Calculated properties

Task: estimate the r²SCAN+rVV10 result for Mo_2 on clean β-Si3N4(0001) (lowest flat-lying form) (remark: the surface is metastable, as it has a lower form; the flat form isn't level).
Answer: minimum Mo-Mo interatomic distance in the cluster 2.18 angstrom, minimum distance to surface N atoms 1.99 angstrom, net Bader charge of the cluster 1.62 e, net Hirshfeld spin moment of the cluster 0.4 μ_B and E_adh, frozen free-cluster reference (positive = bound) 7.73 eV

Task: estimate the r²SCAN + spin-orbit coupling result for TaNiAs in Pnma (r2SCAN structure, axes b < a < c).
Answer: ρλ along the a axis at constant λ 73.6 ×10⁻¹⁶ Ω m², b-axis ρ₀λ figure of merit in the constant-mean-free-path approximation 84.2 ×10⁻¹⁶ Ω m², ρ₀λ product along c (constant mean free path approximation) 88.9 ×10⁻¹⁶ Ω m² and ρλ product (constant mean free path, from the direction-averaged conductivity) 81.7 ×10⁻¹⁶ Ω m²

Task: estimate the r²SCAN+rVV10 result for the reaction O-H* + Sn(NMe2)4 → O-Sn(NMe2)3* + HNMe2 (first ligand exchange) on amorphous SiO2 with 4.1 OH per nm² (1.45 nm² cell) (remark: this method missed its lab check on barriers; no saddle was found; one patch of a glass that a learned potential made; the barrier from the intact adsorbed state is unknown).
Answer: barrier height with respect to the start of the path 0.00 eV and overall activation energy, largest rise from any state to a later one, with desorption included 0.52 eV

Task: estimate the r²SCAN+rVV10 result for the reaction SiMe3(NMe2) → C5H14NSi* + H* (by C-H scission; SiMe3(NMe2) = (dimethylamino)trimethylsilane) on clean Ir(111) surface (1.02 nm² cell).
Answer: C–H separation at the saddle point for the bond that breaks 1.39 angstrom, lower bound on the saddle-point imaginary frequency 716 1/cm and zero-point correction to the TS energy referenced to the separated reactants -0.09 eV